Relaxed structures from a DFT study of these cases:
- an O vacancy with added N near the interface of Al2O3 on Ge(001)
- an O vacancy near the interface of Al2O3 on Ge(001)

They can include metastable forms and reference structures, such as a clean host or a free molecule. Learned potentials proposed many of the starting structures, and made any amorphous part.

A periodic cell (Al52Ge96H4NO89, charge -1), relaxed in r2SCAN:
242
Lattice="11.3521 0 0 0 11.3521 0 0.9681 0.4424 29.8057" pbc="T T T"
O 8.511 8.746 0.082
Ge 5.007 10.575 0.419
Ge 2.052 1.949 0.529
Ge 4.391 4.229 0.491
Ge 7.467 1.421 0.696
Ge 10.586 4.887 0.731
Ge 1.071 6.542 0.814
Ge 7.452 7.442 0.828
Ge 9.864 9.702 0.886
Ge 3.35 0.323 1.899
Ge 5.971 2.941 1.922
Ge 0.286 3.039 1.913
Ge 3.071 5.743 1.96
Ge 5.82 8.801 1.969
Ge 8.842 5.861 2.103
Ge 0.233 8.473 2.078
Ge 8.765 0.067 2.194
Ge 1.745 10.132 3.221
Ge 4.458 7.265 3.333
Ge 10.273 1.565 3.388
Ge 7.331 4.42 3.371
Ge 4.63 1.606 3.503
Ge 1.749 4.312 3.463
Ge 7.322 10.007 3.538
Ge 10.179 7.238 3.626
Ge 0.356 0.151 4.777
Ge 8.793 2.989 4.784
Ge 5.928 5.869 4.78
Ge 3.076 8.698 4.763
Ge 5.976 0.143 4.909
Ge 3.155 2.959 4.903
Ge 0.309 5.758 4.871
Ge 8.763 8.662 4.972
Ge 1.687 7.262 6.236
Ge 4.509 10.072 6.241
Ge 1.728 1.538 6.283
Ge 7.407 1.582 6.273
Ge 4.548 4.446 6.253
Ge 10.209 4.377 6.254
Ge 7.336 7.219 6.303
Ge 10.242 10.126 6.251
Ge 3.135 0.125 7.693
Ge 8.832 0.18 7.69
Ge 0.279 2.974 7.664
Ge 5.965 3.011 7.665
Ge 8.799 5.803 7.672
Ge 3.121 5.857 7.661
Ge 0.268 8.669 7.666
Ge 5.93 8.679 7.675
Ge 4.552 1.57 9.1
Ge 10.236 1.591 9.112
Ge 1.698 4.417 9.079
Ge 7.394 4.4 9.088
Ge 10.199 7.244 9.103
Ge 4.523 7.272 9.084
Ge 1.693 10.08 9.078
Ge 7.375 10.1 9.087
Ge 5.972 5.855 10.443
Ge 6 0.189 10.542
Ge 11.667 0.171 10.488
Ge 3.086 2.964 10.506
Ge 8.8 2.994 10.512
Ge 11.642 5.836 10.526
Ge 3.096 8.676 10.488
Ge 8.774 8.672 10.519
Ge 4.56 4.426 11.805
Ge 10.227 4.383 11.931
Ge 7.325 7.245 11.935
Ge 1.7 7.296 11.946
Ge 4.495 10.111 11.879
Ge 10.219 10.147 11.866
Ge 1.669 1.554 11.999
Ge 7.439 1.602 11.994
Ge 3.15 5.79 13.236
Ge 5.952 3.084 13.282
Ge 8.796 5.819 13.302
Ge 5.856 8.688 13.308
Ge 11.618 8.787 13.314
Ge 11.526 2.91 13.437
Ge 3.154 11.502 13.393
Ge 8.935 11.545 13.397
Ge 1.783 4.328 14.616
Ge 10.17 7.351 14.641
Ge 7.332 10.141 14.597
Ge 4.605 1.635 14.704
Ge 4.479 7.189 14.745
Ge 7.481 4.336 14.778
Ge 1.662 10.138 14.868
Ge 10.164 1.595 15.138
Ge 11.743 5.916 15.759
Ge 6.392 0.563 15.921
Ge 6.29 6.085 15.997
Ge 8.578 8.656 16.019
Ge 3.1 2.914 16.131
Ge 2.792 8.372 16.108
Ge 7.984 2.441 16.372
Ge 0.744 0.515 16.457
O 7.47 7.332 16.648
O 1.408 7.186 16.706
H 10.992 5.267 16.933
N 1.987 1.762 17.013
O 3.957 4.022 17.144
H 5.904 11.547 17.31
O 6.521 3.158 17.377
O 3.598 9.112 17.442
O 9.146 9.532 17.41
O 5.889 5.908 17.756
O 8.723 2.226 18.078
O 6.484 9.225 18.214
Al 5.303 4.258 18.278
O 11.869 11.46 18.294
Al 0.836 6.952 18.466
Al 6.621 7.412 18.529
O 1.553 5.36 18.695
Al 4.775 9.218 18.677
Al 1.418 1.825 18.765
Al 7.068 2.433 18.988
O 11.369 2.915 18.951
O 1.142 8.543 18.98
Al 8.337 9.425 19.004
O 5.79 1.308 19.227
O 10.677 6.269 19.286
O 8.129 7.635 19.41
Al 11.623 9.957 19.413
Al 9.821 2.211 19.556
O 5.069 7.714 19.562
O 6.579 3.988 19.71
O 4.249 4.575 19.735
Al 11.323 4.575 19.812
O 10.036 9.223 19.895
O 4.424 10.419 19.938
Al 2.683 5.185 19.997
O 2.381 2.134 20.14
O 7.689 10.7 20.07
Al 5.994 11.322 20.225
Al 9.758 7.45 20.324
O 8.108 1.945 20.394
O 10.247 0.669 20.583
O 9.84 3.783 20.633
O 1.319 10.688 20.779
O 2.942 6.679 20.963
Al 5.512 4.371 21.06
O 1.24 4.813 21.106
Al 3.075 10.489 21.127
Al 4.55 7.541 21.258
Al 8.517 0.334 21.382
Al 8.5 3.184 21.625
O 5.602 6.072 21.639
Al 11.578 0.44 21.726
O 11.206 7.238 21.719
O 8.77 6.985 21.829
Al 2.66 2.284 21.858
Al 1.435 6.452 21.89
O 4.552 3.223 22.033
O 3.532 8.998 22.026
O 6.237 11.496 22.014
O 6.224 8.439 22.126
O 3.407 0.566 22.174
Al 7.054 6.879 22.264
O 0.886 1.886 22.418
O 7.34 4.249 22.365
O 8.851 1.69 22.592
O 8.479 10.332 22.695
Al 10.051 7.053 23.049
Al 4.904 0.562 23.12
Al 6.755 9.816 23.11
O 11.246 10.856 23.202
O 2.569 3.189 23.497
O 1.797 6.482 23.543
Al 4.285 3.42 23.779
Al 3.856 9.052 23.779
O 5.137 10.337 23.925
O 7.365 6.407 23.96
Al 9.733 10.215 23.992
Al 0.9 2.658 24.099
Al 7.112 4.548 24.112
O 10.393 5.747 24.245
O 10.027 8.418 24.167
O 4.839 1.813 24.345
Al 8.861 1.814 24.308
O 4.421 7.574 24.402
O 10.281 2.868 24.494
O 5.294 4.734 24.51
O 7.366 2.732 24.605
Al 1.038 10.884 24.589
Al 12.148 5.861 24.724
O 2.58 9.985 24.663
O 7.159 9.085 24.841
O 9.014 11.543 25.02
O 1.308 1.196 25.107
O 0.879 4.191 25.222
Al 9.927 4.378 25.429
Al 4.902 6.302 25.427
Al 7.643 7.43 25.374
O 11.211 10.03 25.615
O 8.149 4.693 25.7
Al 10.731 8.222 25.942
Al 5.167 1.458 26.084
O 12.05 6.959 26.111
O 6.571 11.713 26.212
Al 6.418 9.951 26.263
Al 7.297 3.22 26.359
O 9.054 7.605 26.405
Al 3.246 10.119 26.381
O 3.722 0.55 26.484
O 6.339 6.851 26.473
O 2.76 3.058 26.697
O 3.777 5.846 26.719
Al 2.119 1.405 26.8
Al 8.387 11.653 26.761
O 5.646 2.969 26.854
O 8.499 2.124 26.959
Al 0.912 3.808 26.996
O 2.763 8.48 26.978
O 4.884 9.57 26.968
O 10.45 4.039 27.086
Al 2.159 6.804 27.271
O 7.914 9.927 27.328
O 1.693 10.933 27.253
O 11.931 2.14 27.534
Al 11.261 10.533 27.459
Al 3.479 4.319 27.62
O 9.98 11.711 27.602
O 10.719 8.857 27.674
Al 10.136 2.249 27.794
O 1.784 5.068 27.88
Al 8.983 8.633 27.944
Al 6.398 6.798 28.278
Al 3.893 8.588 28.443
O 6.236 5.165 28.878
O 8.007 7.428 28.9
H 5.535 10.543 28.865
O 2.613 1.326 29.006
O 2.564 7.296 28.979
Al 2.136 11.005 29.019
O 5.262 7.769 29.081
H 10.968 5.062 29.164
O 11.769 10.766 29.321
O 3.955 3.754 29.377
O 9.616 2.587 29.459
O 3.305 9.888 29.473
O 7.313 0.745 29.667

A periodic cell (Al52Ge96H4NO89, net moment 1 μB), relaxed in HSE06:
242
Lattice="11.3521 0 0 0 11.3521 0 0.9681 0.4424 29.8057" pbc="T T T"
O 8.534 8.744 0.085
Ge 5.013 10.563 0.438
Ge 2.061 1.96 0.528
Ge 4.389 4.235 0.482
Ge 7.468 1.425 0.676
Ge 10.604 4.884 0.741
Ge 1.08 6.553 0.81
Ge 7.471 7.452 0.823
Ge 9.881 9.711 0.864
Ge 3.355 0.322 1.897
Ge 5.975 2.942 1.912
Ge 0.315 3.047 1.93
Ge 3.083 5.752 1.953
Ge 5.847 8.803 1.986
Ge 8.854 5.864 2.101
Ge 0.246 8.485 2.07
Ge 8.784 0.079 2.175
Ge 1.763 10.131 3.218
Ge 4.478 7.262 3.332
Ge 10.295 1.563 3.383
Ge 7.346 4.415 3.363
Ge 4.644 1.604 3.499
Ge 1.774 4.322 3.468
Ge 7.351 10.016 3.537
Ge 10.198 7.241 3.62
Ge 0.374 0.145 4.773
Ge 8.814 2.986 4.774
Ge 5.946 5.863 4.776
Ge 3.095 8.695 4.758
Ge 5.997 0.143 4.907
Ge 3.177 2.959 4.904
Ge 0.328 5.76 4.869
Ge 8.785 8.662 4.97
Ge 10.231 4.369 6.249
Ge 1.714 7.257 6.235
Ge 4.532 10.063 6.236
Ge 10.269 10.119 6.25
Ge 1.747 1.532 6.279
Ge 7.435 1.576 6.268
Ge 4.578 4.439 6.255
Ge 7.357 7.211 6.296
Ge 3.157 0.117 7.685
Ge 8.856 0.168 7.688
Ge 0.301 2.966 7.667
Ge 5.997 3.003 7.664
Ge 3.148 5.848 7.661
Ge 8.821 5.794 7.666
Ge 0.292 8.659 7.664
Ge 5.949 8.664 7.673
Ge 4.581 1.558 9.086
Ge 10.261 1.574 9.116
Ge 1.728 4.407 9.078
Ge 7.429 4.386 9.092
Ge 10.224 7.229 9.095
Ge 4.551 7.253 9.094
Ge 1.722 10.065 9.072
Ge 7.398 10.081 9.079
Ge 6.016 0.167 10.526
Ge 3.127 2.953 10.499
Ge 8.83 2.976 10.525
Ge 6.008 5.833 10.456
Ge 11.668 5.825 10.521
Ge 3.115 8.657 10.492
Ge 8.798 8.651 10.514
Ge 0.348 11.504 10.49
Ge 4.59 4.409 11.821
Ge 10.284 4.354 11.934
Ge 7.364 7.221 11.946
Ge 4.523 10.088 11.872
Ge 10.251 10.115 11.858
Ge 1.724 1.533 11.984
Ge 7.448 1.571 11.983
Ge 1.715 7.281 11.955
Ge 3.176 5.782 13.242
Ge 5.966 3.038 13.304
Ge 8.869 5.798 13.311
Ge 5.881 8.67 13.305
Ge 11.633 8.771 13.339
Ge 11.601 2.888 13.441
Ge 3.168 11.458 13.4
Ge 8.954 11.52 13.373
Ge 7.393 10.085 14.582
Ge 4.662 1.534 14.736
Ge 1.867 4.296 14.652
Ge 7.504 4.329 14.75
Ge 4.481 7.203 14.743
Ge 10.224 7.308 14.694
Ge 1.637 10.17 14.893
Ge 10.238 1.532 15.068
Ge 11.806 5.868 15.821
Ge 6.445 0.459 15.957
Ge 6.288 6.055 16.002
Ge 8.577 8.575 16.032
Ge 3.108 2.752 16.165
Ge 2.764 8.355 16.169
Ge 7.851 2.475 16.431
Ge 0.727 0.488 16.66
O 7.468 7.256 16.653
O 1.506 7.06 16.826
H 11.063 5.2 16.994
N 1.811 1.883 17.131
O 6.391 3.143 17.376
O 9.083 9.491 17.391
H 5.953 11.483 17.355
O 3.576 9.116 17.47
O 3.647 3.624 17.62
O 5.812 5.851 17.726
O 8.694 2.306 18.058
O 11.663 10.931 18.064
O 6.461 9.148 18.208
Al 5.221 4.24 18.401
Al 1.796 3.109 18.588
Al 0.969 6.733 18.592
Al 6.59 7.354 18.562
Al 4.769 9.169 18.696
O 1.663 5.073 18.808
Al 7.031 2.394 18.998
O 11.369 3.057 19.031
Al 8.351 9.358 19
O 5.793 1.226 19.184
O 1.247 8.298 19.193
O 10.726 6.191 19.335
O 8.128 7.567 19.396
Al 11.684 9.754 19.382
Al 9.842 2.218 19.565
O 5.045 7.671 19.579
O 6.561 3.926 19.731
O 4.35 4.796 19.841
O 10.051 9.144 19.846
O 4.444 10.383 19.932
Al 11.167 4.571 20.054
O 7.706 10.638 20.059
O 2.482 3.015 20.236
Al 6.021 11.265 20.215
Al 2.684 4.915 20.323
Al 9.771 7.42 20.338
O 8.091 1.882 20.358
O 10.245 0.692 20.573
O 9.728 3.742 20.706
O 1.346 10.68 20.696
Al 5.595 4.423 21.142
O 2.928 6.567 21.082
Al 3.085 10.467 21.091
O 1.038 4.957 21.286
Al 4.497 7.478 21.262
Al 8.531 11.653 21.362
Al 8.378 3.109 21.626
Al 11.611 0.427 21.654
O 5.633 6.122 21.709
O 11.143 7.36 21.724
O 8.755 6.965 21.827
Al 2.715 2.384 21.875
Al 1.373 6.599 21.926
O 3.439 0.643 22.015
O 3.504 8.98 22.007
O 6.253 11.51 21.987
O 4.554 3.285 22.067
O 6.236 8.504 22.122
O 0.962 1.879 22.328
O 7.232 4.207 22.341
Al 7.053 6.97 22.293
O 8.789 1.661 22.584
O 8.488 10.33 22.687
Al 4.898 0.59 23.057
Al 10.019 7.09 23.061
Al 6.752 9.858 23.115
O 11.266 10.876 23.158
O 2.568 3.235 23.502
O 1.691 6.692 23.587
Al 4.289 3.444 23.812
Al 3.851 9.057 23.761
O 5.104 10.37 23.867
Al 0.89 2.679 24.048
O 7.376 6.428 23.961
Al 9.754 10.238 23.97
Al 7.094 4.575 24.102
O 10.366 5.776 24.239
O 9.992 8.445 24.181
O 4.823 1.814 24.313
Al 8.857 1.823 24.295
O 10.286 2.882 24.426
O 4.42 7.589 24.399
O 5.288 4.759 24.532
O 7.363 2.752 24.565
O 2.584 10.011 24.64
Al 1.041 10.9 24.561
Al 12.112 5.914 24.727
O 7.123 9.106 24.843
O 9.025 11.553 24.994
O 1.308 1.222 25.052
O 0.861 4.228 25.18
Al 9.923 4.383 25.39
Al 4.89 6.33 25.443
Al 7.628 7.456 25.377
O 11.213 10.053 25.584
O 8.146 4.696 25.67
Al 10.708 8.245 25.937
Al 5.171 1.455 26.054
O 12.011 6.975 26.141
O 6.575 11.718 26.178
Al 7.299 3.221 26.318
Al 6.41 9.965 26.273
O 9.033 7.627 26.41
Al 3.238 10.141 26.363
O 3.712 0.576 26.462
O 6.328 6.873 26.477
Al 2.11 1.433 26.749
O 2.749 3.09 26.674
O 3.758 5.869 26.726
Al 8.392 11.659 26.724
O 5.663 2.954 26.821
O 8.514 2.128 26.888
Al 0.898 3.829 26.954
O 10.44 4.043 27.046
O 2.752 8.504 26.967
O 4.869 9.602 26.962
O 1.685 10.967 27.222
Al 2.136 6.832 27.268
O 7.905 9.952 27.325
Al 11.256 10.561 27.431
O 11.925 2.157 27.482
Al 3.433 4.35 27.623
O 10.696 8.898 27.65
O 9.975 11.729 27.578
Al 10.131 2.262 27.756
O 1.755 5.086 27.865
Al 8.97 8.656 27.936
Al 6.385 6.823 28.283
Al 3.875 8.614 28.43
O 6.24 5.195 28.892
O 7.993 7.462 28.907
H 5.542 10.505 28.895
O 2.584 1.358 29.015
O 2.543 7.319 28.972
Al 2.128 11.036 28.987
O 5.239 7.789 29.069
H 10.985 5.038 29.178
O 11.767 10.776 29.295
O 9.584 2.591 29.414
O 3.947 3.773 29.376
O 3.289 9.919 29.452
O 7.299 0.745 29.695

A periodic cell (Al52Ge96H4NO89, charge -1), relaxed in HSE06:
242
Lattice="11.3521 0 0 0 11.3521 0 0.9681 0.4424 29.8057" pbc="T T T"
O 8.534 8.748 0.081
Ge 5.013 10.567 0.449
Ge 2.06 1.963 0.533
Ge 4.388 4.238 0.485
Ge 7.47 1.428 0.682
Ge 10.604 4.887 0.75
Ge 1.08 6.556 0.812
Ge 7.471 7.458 0.822
Ge 9.881 9.715 0.865
Ge 3.352 0.325 1.906
Ge 5.975 2.945 1.917
Ge 0.312 3.048 1.939
Ge 3.081 5.753 1.96
Ge 5.847 8.805 1.994
Ge 8.85 5.867 2.106
Ge 0.244 8.487 2.074
Ge 8.784 0.08 2.182
Ge 1.759 10.133 3.228
Ge 4.476 7.264 3.342
Ge 10.292 1.565 3.395
Ge 7.341 4.419 3.372
Ge 4.642 1.607 3.507
Ge 1.771 4.325 3.477
Ge 7.35 10.018 3.546
Ge 10.194 7.244 3.626
Ge 0.37 0.146 4.787
Ge 8.806 2.988 4.787
Ge 5.941 5.864 4.789
Ge 3.09 8.695 4.77
Ge 5.993 0.145 4.916
Ge 3.173 2.961 4.914
Ge 0.323 5.763 4.879
Ge 8.782 8.663 4.981
Ge 1.707 7.258 6.25
Ge 4.528 10.067 6.248
Ge 1.742 1.535 6.293
Ge 7.426 1.578 6.284
Ge 4.57 4.439 6.269
Ge 10.224 4.373 6.26
Ge 7.352 7.213 6.31
Ge 10.263 10.119 6.264
Ge 3.151 0.118 7.7
Ge 8.85 0.169 7.702
Ge 0.29 2.967 7.679
Ge 5.986 3.002 7.683
Ge 3.138 5.845 7.676
Ge 8.815 5.796 7.681
Ge 0.284 8.659 7.683
Ge 5.944 8.669 7.687
Ge 4.569 1.559 9.112
Ge 10.252 1.575 9.133
Ge 1.713 4.406 9.097
Ge 7.421 4.386 9.107
Ge 10.215 7.229 9.118
Ge 4.543 7.255 9.102
Ge 1.713 10.07 9.09
Ge 7.395 10.085 9.097
Ge 6.018 0.172 10.547
Ge 3.096 2.943 10.523
Ge 8.821 2.975 10.543
Ge 5.998 5.837 10.463
Ge 11.655 5.821 10.548
Ge 3.107 8.656 10.502
Ge 8.791 8.655 10.537
Ge 11.689 11.506 10.509
Ge 4.571 4.41 11.816
Ge 4.516 10.091 11.878
Ge 10.239 10.123 11.887
Ge 1.69 1.533 12.029
Ge 7.449 1.573 12.016
Ge 10.269 4.348 11.966
Ge 7.356 7.219 11.961
Ge 1.703 7.289 11.972
Ge 3.166 5.782 13.243
Ge 5.948 3.056 13.299
Ge 8.834 5.784 13.328
Ge 5.871 8.67 13.307
Ge 11.639 8.785 13.36
Ge 3.158 11.442 13.408
Ge 8.962 11.528 13.415
Ge 11.558 2.875 13.495
Ge 7.366 10.098 14.59
Ge 4.656 1.539 14.719
Ge 1.859 4.293 14.655
Ge 4.47 7.201 14.749
Ge 10.209 7.307 14.683
Ge 7.468 4.317 14.782
Ge 1.634 10.183 14.935
Ge 10.173 1.555 15.179
Ge 11.798 5.874 15.813
Ge 6.461 0.52 15.946
Ge 6.265 6.053 15.988
Ge 8.561 8.576 16.021
Ge 2.77 8.362 16.146
Ge 3.102 2.733 16.159
Ge 7.995 2.454 16.357
Ge 0.673 0.496 16.621
O 7.453 7.255 16.652
O 1.501 7.064 16.816
H 11.057 5.208 16.991
N 1.805 1.87 17.117
H 5.952 11.503 17.327
O 6.424 3.147 17.369
O 9.087 9.475 17.385
O 3.59 9.098 17.464
O 3.646 3.606 17.616
O 5.803 5.847 17.72
O 8.724 2.311 18.056
O 11.658 10.933 18.054
O 6.475 9.15 18.209
Al 5.248 4.215 18.375
Al 6.599 7.346 18.536
Al 1.811 3.09 18.566
Al 0.975 6.733 18.574
Al 4.781 9.169 18.683
O 1.668 5.074 18.8
Al 7.052 2.397 18.949
O 11.387 3.05 19.03
Al 8.349 9.352 18.989
O 5.8 1.242 19.189
O 1.248 8.292 19.196
O 10.733 6.189 19.33
O 8.131 7.559 19.392
Al 11.685 9.755 19.356
Al 9.855 2.215 19.546
O 5.057 7.671 19.571
O 6.598 3.918 19.744
O 4.368 4.778 19.822
O 10.054 9.141 19.84
O 4.454 10.382 19.924
Al 11.181 4.565 20.038
O 7.711 10.632 20.058
O 2.491 3.009 20.225
Al 6.03 11.272 20.203
O 8.102 1.865 20.332
Al 2.698 4.906 20.299
Al 9.776 7.417 20.324
O 10.257 0.69 20.57
O 9.732 3.743 20.689
O 1.355 10.676 20.688
Al 5.602 4.418 21.124
O 2.94 6.555 21.074
Al 3.092 10.463 21.076
Al 4.504 7.471 21.244
O 1.049 4.947 21.278
Al 8.548 11.659 21.339
Al 11.625 0.422 21.641
Al 8.361 3.115 21.579
O 5.636 6.117 21.703
O 11.152 7.354 21.721
O 8.761 6.966 21.823
Al 2.721 2.384 21.863
Al 1.382 6.587 21.912
O 3.44 0.64 22.01
O 3.511 8.976 21.999
O 6.248 11.498 21.985
O 4.56 3.284 22.06
O 6.241 8.5 22.123
O 0.969 1.874 22.325
O 7.239 4.209 22.343
Al 7.058 6.965 22.283
O 8.777 1.673 22.561
O 8.494 10.337 22.677
Al 4.896 0.586 23.05
Al 10.027 7.091 23.052
Al 6.754 9.866 23.097
O 11.271 10.876 23.153
O 2.573 3.233 23.497
O 1.699 6.683 23.576
Al 4.294 3.444 23.802
Al 3.856 9.054 23.751
O 5.106 10.369 23.869
Al 0.895 2.676 24.038
O 7.376 6.427 23.957
Al 9.755 10.241 23.957
Al 7.099 4.573 24.096
O 10.37 5.778 24.237
O 9.998 8.448 24.174
O 4.825 1.813 24.306
Al 8.858 1.826 24.267
O 10.29 2.878 24.419
O 4.419 7.591 24.407
O 5.292 4.757 24.531
O 7.366 2.748 24.567
O 2.587 10.009 24.635
Al 1.045 10.9 24.553
Al 12.116 5.913 24.718
O 7.129 9.109 24.836
O 1.312 1.221 25.049
O 9.031 11.561 24.984
O 0.862 4.227 25.175
Al 9.929 4.38 25.381
Al 4.894 6.327 25.44
Al 7.629 7.459 25.369
O 11.22 10.053 25.581
O 8.151 4.692 25.665
Al 10.71 8.247 25.929
Al 5.173 1.457 26.045
O 12.016 6.977 26.133
O 6.577 11.72 26.169
Al 7.303 3.218 26.315
Al 6.412 9.967 26.262
O 9.034 7.63 26.404
Al 3.242 10.141 26.356
O 3.714 0.577 26.457
O 6.333 6.872 26.473
Al 2.111 1.433 26.744
O 2.749 3.09 26.674
O 3.762 5.869 26.726
Al 8.395 11.663 26.713
O 5.665 2.954 26.817
O 8.508 2.128 26.905
Al 0.899 3.827 26.949
O 10.441 4.039 27.04
O 2.753 8.505 26.965
O 4.872 9.603 26.955
O 1.689 10.968 27.221
Al 2.137 6.833 27.265
O 7.907 9.955 27.317
Al 11.26 10.56 27.425
O 11.927 2.156 27.481
Al 3.433 4.35 27.624
O 10.697 8.897 27.645
O 9.979 11.728 27.568
Al 10.131 2.26 27.757
O 1.754 5.087 27.858
Al 8.97 8.659 27.93
Al 6.387 6.824 28.279
Al 3.875 8.615 28.427
O 6.24 5.198 28.894
O 7.994 7.467 28.904
H 5.542 10.511 28.905
O 2.584 1.359 29.019
O 2.542 7.319 28.971
Al 2.129 11.038 28.987
O 5.24 7.791 29.063
H 10.991 5.041 29.185
O 11.767 10.775 29.292
O 9.593 2.585 29.418
O 3.945 3.776 29.375
O 3.289 9.919 29.447
O 7.3 0.747 29.703
